{"compound": "gas-phase protolysis WH(CH3O)Cp2 + CH3OH → W(CH3O)2Cp2 + H2", "method": "PBE0-D3(BJ)//ωB97X-D3(BJ)", "remark": "the same calculation in ωB97M-V missed its lab check on transition metals' reaction enthalpies", "ΔH_rxn at 298 K [kJ mol⁻¹]": 11.9}